DFT results

compound; space group; method; hole mass (harmonic mean over directions) [m_e]
BiZnAsO; R-3m, rhombohedral; mBEEF; 0.324